DFT results

formula, symmetry, case, measured, functional, remark, result
Ga3AlN2As2, Cm, -, -, PET-OMAD-S (machine-learned potential), -, volume per atom 16.2 Å³/atom
ScW5, Cmmm, -, -, DFT-PBEsol, -, minimum optical phonon frequency ω_min at the Γ point (imaginary modes negative) 142.6 1/cm
TiSnSe4, C2/m, +1.2% biaxial strain in the (100) plane, -, HSE06+D3(BJ), -, mean density of states in a window of roughly ±0.2 eV centred on EF 0.126 states/eV per atom; E(ε) − E(0) 2.774 meV atom⁻¹; half-trace of the in-plane stress tensor (compression negative) 1.578 GPa
ordered Cu3In0.5Ga0.5, P-6m2, -, -, SCAN+rVV10, -, mean density of states in a window of roughly ±0.2 eV centred on EF 0.293 states/eV per atom
NaBaAgVSe4, I-4, -, -, SevenNet-0 (machine-learned potential), -, bulk modulus 30 GPa
Pt5Li, P4/mmm, -, -, MS1, -, volume per atom 14.3 Å³/atom
ordered Mg0.5Zn1.5Ag, P6/mmm, -, -, DFT-r2SCAN, -, mean density of states in a window of roughly ±0.2 eV centred on EF 0.284 states/eV per atom
ZrGeSb, P4/nmm, +2% uniaxial strain along [001], -, DFT-r2SCAN, without LO-TO splitting, highest Γ-point phonon frequency 206 1/cm
Rh2B3, P63/mmc, -, -, PBEsol+DMFT, -, long-time d-shell moment in the paramagnet (maximum over sites) 0.039 μ_B; maximum equal-time d-shell moment 1.292 μ_B; quasiparticle mass renormalization 1.057
SrAu2GaSn, I-4m2, -, -, DFT-r2SCAN, -, ΔEf -0.56 eV/atom
ZrCuPdAu, Pmmm, -, -, MACE-MPA-0 (machine-learned potential), doubtful: it relaxed to a cell whose proportions differ from the given one's by over 8%, volume per atom 16.9 Å³/atom
PbGa2Te4, Cccm, -, -, DFT (LDA), -, ΔEf -0.28 eV/atom
Zr6PdSb, Pm-3, -, -, WC, doubtful: it includes the strain energy of another functional's geometry, ΔEf -0.41 eV/atom
Fe4TiSi3, P4/mmm, -, -, DFT-PBEsol, -, minimum optical phonon frequency ω_min at the Γ point (imaginary modes negative) 205.4 1/cm
B1 LiCl, -, -, "longitudinal speed of sound 5.256 km/s (rock salt, 295 K, Hill average of measured single-crystal constants, ultrasonic pulse), transverse speed of sound 3.046 km/s (rock salt, 295 K, Hill average of measured single-crystal constants, ultrasonic pulse), Debye temperature 429 K (NaCl structure, from elastic constants, near 0 K)", PET-OMAD-S (machine-learned potential), -, longitudinal wave speed cL in a polycrystal 5.484 km/s; vt (polycrystal) 3.283 km/s; ΘD (elastic) 427.1 K
Ag2AlGaS4, I-4, -, -, r2SCAN+D4, -, conduction-band effective mass 0.22 m₀
SiTe, Cmc21, -1% biaxial strain in the (010) plane, "unstrained SiTe (amorphous): optical gap 1.24 eV (mobility edge to mobility edge transition, pump-probe reflectivity)", MN12-SX, -, computed bandgap energy 1.11 eV
Ru3RhSn8, P422, -, -, DFT-PBEsol, -, mean density of states in a window of roughly ±0.4 eV centred on EF 0.571 states/eV per atom; shear modulus (VRH average) 66.66 GPa; Young's modulus (Voigt–Reuss–Hill average) 171.5 GPa; Γ-point frequency of the computational cell's topmost phonon branch 236.0 1/cm; mixing energy relative to RuSn2 and RhSn2 in the I4/mcm structure -3.220 meV atom⁻¹; Poisson's ratio νH in the Hill approximation 0.286
ScGaAl2N4, P-42m, +0.5% biaxial strain in the (001) plane, -, DD-PBE0, -, computed minimum vertical band gap 4.723 eV
Ga2SbB2P5, Cm, -, -, DFT-HSE06, -, minimum optical phonon frequency ω_min at the Γ point (imaginary modes negative) 61.32 1/cm
InGaSe2I2, P1, -, -, PET-OMat-S+D3(BJ) (machine-learned potential), -, Γ-point frequency of the computational cell's topmost phonon branch 251.6 1/cm; mixing energy relative to GaSeI and InSeI in the C2/m structure 10.61 meV atom⁻¹
Sr2RuTlO6, Fm-3m, -, -, DFT-HSE06, not the ground state, computed bandgap energy 1.79 eV
Sr2Si3Al5, P-4m2, -, -, DFT-r2SCAN, -, density 3.100 g/cm^3; mean distance to the closest neighbouring atom 2.748 Å; a-axis length 4.528 Å; c lattice constant 10.31 Å; average distance from the Si site to its first coordination shell 2.549 Å
In3GaP3Sb, R3m, -, -, DFT-r2SCAN, -, volume per atom 26.5 Å³/atom